Calculated properties

| Compound | System | Theory | Remark | Result |
|---|---|---|---|---|
| bare InP (110) substrate | C atom (in C6H18N3Sn; bonded to 3 H and N; C-N 1.48 Å; one of 2 alike) of reacted Sn(NMe2)4 (split into C6H18N3Sn (on In) and C2H6N (on P)), at a coverage of 0.68/nm² | r²SCAN+rVV10 | other products may be lower | shortest bond length C-H 1.09 Å; longest bond length C-H 1.10 Å; height above the adsorbate-free surface's top heavy atom 2.7 Å |
| chlorinated α-Al2O3(0001), with 5.1 terminal Cl and 5.1 bridging OH per nm² | C atom (in C9H21O3Ti; bonded to 3 H and C; one of 6 alike) of the adsorbed product of the step O-H* + Ti(OiPr)4 → O-Ti(OiPr)3* + iPrOH, at a coverage of 0.73/nm² | r²SCAN+rVV10 | the product may have lower forms | shortest bond length C-H 1.08 Å; longest bond length C-H 1.09 Å; bond length C-C 1.50 Å; height above the adsorbate-free surface's top heavy atom 1.6 Å |
| pristine Ag(111) | C atom (in C2H6Al; bonded to 3 H and Al; one of 2 alike) of the adsorbed product of the step AlMe3 → AlMe2* + Me*, at a coverage of 0.87/nm² | r²SCAN+rVV10 | the product may have lower forms | shortest bond length C-H 1.09 Å; longest bond length C-H 1.10 Å; bond length C-Al 1.97 Å; height above the adsorbate-free surface's top heavy atom 3.2 Å |
| Si0.5Ge0.5(100) slab with one Si-bound OH and one Ge-bound H per dimer, alternating between the two sides of the row | C atom (in C11H24N3Zr; bonded to 3 H and N; one of 6 alike) of reacted ZrCp(NMe2)3 (turned into C11H24N3Zr (with H from the slab, on O)), at a coverage of 0.82/nm² | r²SCAN+rVV10 | one random arrangement of the alloy; other products may be lower | shortest bond length C-H 1.09 Å; longest bond length C-H 1.10 Å; bond length C-N 1.45 Å; height above the adsorbate-free surface's top heavy atom 5.1 Å |
| pristine Ru(0001) | C atom (bonded to 2 H, C and P) of intact adsorbed BuPO3H2, at a coverage of 0.63/nm² | r²SCAN+rVV10 | - | shortest bond length C-H 1.09 Å; longest bond length C-H 1.10 Å; bond length C-C 1.53 Å; bond length C-P 1.78 Å; height above the adsorbate-free surface's top heavy atom 3.4 Å |
| β-Si3N4 (0001) facet functionalized with NH2 at 6.0/nm² and NH at 6.0/nm² | C atom (in C6H18N3Si; bonded to 3 H and N; one of 6 alike) of the adsorbed product of the step N-H* + SiH(NMe2)3 → N-Si(NMe2)3* + H2, at a coverage of 0.67/nm² | r²SCAN+rVV10 | the product may have lower forms | shortest bond length C-H 1.09 Å; longest bond length C-H 1.10 Å; bond length C-N 1.45 Å; height above the adsorbate-free surface's top heavy atom 3.7 Å |
| amorphous SiO2 with 4.1 F per nm² | C atom (bonded to 2 H, O and C; one of 3 alike) of intact adsorbed (3-aminopropyl)triethoxysilane, coverage 0.69 per nm² | r²SCAN+rVV10 | one small patch, and a learned potential made the glass; the surface is metastable, as it has a lower form | shortest bond length C-H 1.09 Å; longest bond length C-H 1.10 Å; bond length C-O 1.44 Å; bond length C-C 1.51 Å; height above the adsorbate-free surface's top heavy atom 2.3 Å |
| HfO2 (amorphous, 6.7 surface OH per nm²) | C atom (bonded to 3 H and N; one of 8 alike) of intact adsorbed Mo(NMe2)4, at a coverage of 0.84/nm² | r²SCAN+rVV10 | one small patch, and a learned potential made the glass; a lower magnetic state wasn't used; at best metastable, as a reacted form is lower | shortest bond length C-H 1.09 Å; longest bond length C-H 1.10 Å; bond length C-N 1.46 Å; height above the adsorbate-free surface's top heavy atom 1.7 Å |
| surface-hydroxylated m-ZrO2(-111) (4.5 OH_br/nm²) | C atom (bonded to 3 H and C; C-C 1.54 Å; one of 2 alike) of intact adsorbed AlEt3, at a coverage of 0.75/nm² | r²SCAN+rVV10 | a bond of the surface opens | shortest bond length C-H 1.09 Å; longest bond length C-H 1.10 Å; height above the adsorbate-free surface's top heavy atom 3.9 Å |
| pristine Al(111) | C atom (bonded to 3 H and N; one of 8 alike) of intact adsorbed Zr(NMe2)4, at a coverage of 0.91/nm² | r²SCAN+rVV10 | - | shortest bond length C-H 1.09 Å; longest bond length C-H 1.10 Å; bond length C-N 1.47 Å; height above the adsorbate-free surface's top heavy atom 3.2 Å |
| bare β-Ga2O3(010) | C atom (in C2H5; bonded to 3 H and C) of reacted ZnEt2 (split into C2H5Zn (on Ga and O) and C2H5 (on Ga)), coverage 0.73 per nm² | r²SCAN+rVV10 | the surface is metastable, as it has a lower form; other products may be lower | shortest bond length C-H 1.09 Å; longest bond length C-H 1.11 Å; bond length C-C 1.54 Å; height above the adsorbate-free surface's top heavy atom 2.0 Å |